compound & space group & functional & bulk modulus [GPa] \\
\hline
monoclinic yttrium(III) selenide & C2/c & GGA-PBEsol & 47 \\